We ran r2SCAN+U+rVV10 on MnSO3·3H2O (P21/c) and found that its elastic stiffness C11 is 74.4 GPa, its elastic stiffness C12 is 34.7 GPa, its elastic stiffness C13 is 42.3 GPa, its elastic stiffness C22 is 62.9 GPa, its elastic stiffness C23 is 35.4 GPa and its elastic stiffness C33 is 89.9 GPa.